* (100) orthorhombic nickel monogermanide surface, 5.3-Å-thick slab: PET-MAD-S 1.6 (machine-learned potential) surface energy per unit area 1.8 J m-2
* Ga2Nb3 (space group P4/mbm): GGA-PBE mean density of states in a window of roughly ±0.4 eV centred on EF 0.430 states/eV per atom
* (001) rutile-type manganous fluoride surface, 9.9-Å-thick slab: HSE03 (remark: not the ground state) magnetic moment 1.7 μB per atom
* In2SeS (space group P63mc), sheet, 2 layers: HSE06@PBE calculated energy gap 1.9 eV
* Pt2Y (space group Fd-3m), neutral Pt-on-Y antisite, 24-atom cell: LDA mean radial displacement of the defect's first coordination shell (positive outward) -0.054 Å, maximum host-atom displacement 0.339 Å
* (100) MoHfN2 surface (space group Pnnm), 5.0-Å-thick slab: LDA electron work function 4.1 eV
* Si3GeC2O4 (space group C2), sheet, 1 layer: r2SCAN+D3(BJ) cleavage energy 0.4 J m-2
* (100) Ni2GeSi surface (space group P2_1), 4.5-Å-thick slab: MACE-MPA-0 (machine-learned potential) surface energy per unit area 0.8 J m-2
* SnPb2SiCGe3 (space group Amm2), (010) surface, 8.3 Å film: GGA-PBE mean density of states in a window of roughly ±0.2 eV centred on EF 0.299 states/eV per atom
* Al2GaN3 (space group P3m1), Hg-for-Ga substitution, 1 in every 4 substituted: SCAN M_tot per cell 1 Bohr magnetons, largest atomic spin magnetic moment 0.128 Bohr magnetons
* (11-20) ZnBeO2 surface (space group P3m1), 5.9-Å-thick slab: LDA E_vac − E_VBM 6.5 eV
* (110) GeNiSi surface (space group F-43m), 9.8-Å-thick slab: GGA-PBEsol average nearest-neighbor distance 2.354 Å, vertical distance between the film's topmost and bottommost nuclei 8.125 Å, minimum distance between any two atoms 2.269 Å
* boron monophosphide, two-dimensional crystal: r2SCANh E_vac − E_VBM 5.5 eV
* InAlSc4N6 (space group Pm): r2SCAN+D3(BJ)-ATM (remark: doubtful: it includes the strain energy of another functional's geometry) E_form -1.7 eV atom⁻¹
* Al2Ga3P4As (space group Imm2), neutral Ga vacancy (next to 1 As and 3 P), simulation box of 30 atoms: GGA-PBE mean radial displacement of the defect's first coordination shell (positive outward) -0.159 Å, maximum host-atom displacement 0.371 Å
* VInC2 (space group R3m), P-for-C substitution (next to 1 In and 3 V), 7.14% P substitution: GGA-PBEsol (remark: doubtful) M_tot per cell 0.485 Bohr magnetons, largest atomic spin magnetic moment 0.078 Bohr magnetons